Computed values

hybrid DFT (HSE06) gives a neutral missing Ga atom (V_{Ga}) (site 1 of 2) in InGa₃N₂As₂ [Cmm2, No. 35] (relative to the pure elements, supercell of 32 atoms) (remark: doubtful: it includes the strain energy of another functional's geometry) a formation energy of 1.75 eV.

hybrid DFT (HSE06) gives Mo at the vanadium position (Mo_{V}) (site 1 of 2) in TaNbV₂O₆ (tantalum niobium vanadium oxide) [R3, No. 146] (site fraction 1/8) (remark: doubtful: it includes the strain energy of another functional's geometry) a substitution energy of 2.30 eV.

rev-vdW-DF2 gives AsSeCl [P3m1, No. 156] (remark: without LO-TO splitting) a highest zone-center phonon of 272 cm-1.

DFT (PBEsol) gives the (100) surface plane of Hf₂CrSi₂ (hafnium chromium silicide) [P4/mbm, No. 127] (16.0-Å-thick slab) a density of states within about 0.2 eV of the Fermi level of 0.551 states/eV per atom, a spin polarisation near the Fermi level of -14.64 % and a largest spin moment on one atom of 2.093 μB.

OFR2 predicts that Fe₁₂B₅Si [Immm, No. 71] has a density of states within about 0.4 eV of the Fermi level of 0.753 states/eV per atom, a spin polarisation near the Fermi level of -31.91 % and a largest spin moment on one atom of 2.326 μB.

r2SCAN+D3(BJ)-ATM predicts that Zn at the Ga position (Zn_{Ga}) in In₂GaP₃ (indium gallium phosphide) [P2₁, No. 4] (site fraction 1/4) has a substitution energy of 0.98 eV.

r2SCAN+rVV10 gives the (100) surface plane of Mg-Y-Al compound MgYAl₄ [Immm, No. 71] (8.9-Å-thick slab) a work function of 4.16 eV.

DFT (PBEsol) predicts that BaHfS₃ (barium hafnium sulfide) [R3̄c, No. 167] has a computed widest gap near the Fermi level of 1.021 eV and a computed gap between filled and empty levels of 1.021 eV.

DFT (PBEsol) predicts that a (100)-cut slab of Sc₃PdO (scandium palladium oxide) (ca. 9 Å thick, in the ordered crystal's own setting, outermost Sc sites occupied by Lu) has a density of states within about 0.2 eV of the Fermi level of 0.898 states/eV per atom.

DFT (r2SCAN) predicts that RbO₈ (rubidium oxide) [C2/m, No. 12] (remark: doubtful: the average over energy may be far from the value at the Fermi level itself, and can even change the other way) has a density of states within about 0.4 eV of the Fermi level of 0.382 states/eV per atom.

DFT (PBEsol) predicts that Se at the O position (Se_{O}) (site 5 of 5) in y-Y₂Si₂O₇ (site fraction 1/28) (remark: doubtful: the cell isn't fully relaxed) has a substitution energy of 4.77 eV.

DFT (PBEsol) predicts that the (100) surface of IrIn3 [Pnma] (11.2 Å film) has a surface energy of 1.18 J/m2.

hybrid DFT (HSE06) predicts that Pb at the Si position (Pb_{Si}) (site 3 of 3) in Y₂Ir₃GaSi₄ (yttrium iridium gallium silicide) [C222, No. 21] (site fraction 1/12) has a density of states within about 0.4 eV of the Fermi level of 0.359 states/eV per atom.

DFT (PBEsol) gives a neutral Rb interstitial in CsRbTe3 [Cc] (30-atom cell, from the pure elements) a formation energy of -0.05 eV.

HISS predicts that a sheet of YFeF6 [C2/m] (1 layer) has a computed band gap of 6.47 eV.

DFT (r2SCAN) predicts that neutral Ir on the Pt site (Ir_{Pt}) in La-Ru-Ir-Pt compound La₈RuIrPt₂ [P2/m, No. 10] (calculated in a cell of 24 atoms) has a density of states within about 0.4 eV of the Fermi level of 0.927 states/eV per atom.